First-principles data

| Crystal | Space group | Method | Refractive index for 589 nm light polarised parallel to the a-axis | Refractive index along the b axis at 589 nm | n (E ∥ c, λ = 589 nm) |
|---|---|---|---|---|---|
| Ga2CdCl4 | Pbam | r2SCAN+rVV10 shifted to the HSE06 gap | 2.15 | 2.09 | 2.15 |